unsupported 6-cation-layer ZrO2 (100) slab cleaved from the antipolar Pbca phase, 10.1 × 5.3 × 5.1 Å cell setting, -1.5% equibiaxial strain, adsorbate-free; r2SCAN+rVV10 (remark: not checked against measurements); tension-positive in-plane stress of the strain-matched bulk in the direction of the 5.01 Å cell edge -6.00 GPa; bulk in-plane stress normal to the 5.01 Å cell axis at the film's strain (negative if compressive) -6.64 GPa; magnitude of the in-plane shearing stress parallel to the cell's 5.01 Å side in a bulk crystal under identical strain 0.01 GPa; surface excess stress parallel to the cell edge of length 5.01 Å (positive values indicate tension) -1.59 N/m; surface stress perpendicular to the 5.01 Å cell edge (tensile positive) 1.49 N/m; magnitude of the surface shear stress along the 5.01 Å cell edge 0.01 N/m